At the WC level, thallium gallium telluride (space group Ama2, no. 40) (same cell size and shape as CsGaTe₂) shows a computed band-gap energy of 0.88 eV. When unstrained TlGaTe2 (I4/mcm) is measured, the band gap is 1.2 eV (indirect). According to vdW-DF2, Mg3STe2 (space group Imm2) has a θD from elastic constants of 238.5 K. According to LDA+U, NaNCO (space group Cm, no. 8) (same cell size and shape as AgNCO) has a CBM effective mass of 0.67 m_e. According to r2SCAN meta-GGA, ordered CsInAs₀.₇₅P₀.₂₅ (space group P1, no. 1) has a volume per atom of 35.3 Å³/atom. At the v2-sregTM level, Mn2S3 (space group R-3c) (-1.5% biaxial strain in the (0001) plane) shows a DOS within ~0.2 eV of EF of 0.459 states/eV per atom and a highest spin moment of any atom of 2.262 Bohr magnetons. At the HSE06 hybrid DFT level, AlPS₂Se₂ (space group P1, no. 1) shows a computed band-gap energy of 2.81 eV. According to DFT-LDA, La₂Ir₃RhGe₄ (space group P4̄m2, no. 115) (at p = 20 GPa) has a computed band-gap energy of 0.00 eV. According to r2SCAN meta-GGA, Y₄CNS₂ (space group P2/m, no. 10) (biaxially strained by +1.6% in the (001) plane) has a volume per atom of 18.7 Å³/atom. At the r2SCAN meta-GGA level, MgAl2GeO6 (space group R3) shows a directionally averaged hole effective mass (harmonic mean) of 2.159 m_e. According to r2SCAN meta-GGA, FePd₂Zn (space group I4/mmm, no. 139) (spin spiral, turn angle 90°) has a DOS within ~0.4 eV of EF of 0.561 states/eV per atom, a highest spin moment of any atom of 3.377 Bohr magnetons and a relative energy ΔE (FM start = 0) of 92.01 meV per Fe atom. At the r²SCAN+rVV10 level, Mo5Pt3Ni2 (space group Cm) (at 10 GPa) shows a computed band-gap energy of 0.00 eV. At the MACE-MPA-0 (machine-learned potential) level, C₁₂H₁₀AgN₁₂ (space group P1̄, no. 2) (remark: doubtful: it includes the strain energy of another functional's geometry) shows a formation energy of 0.00 eV atom⁻¹.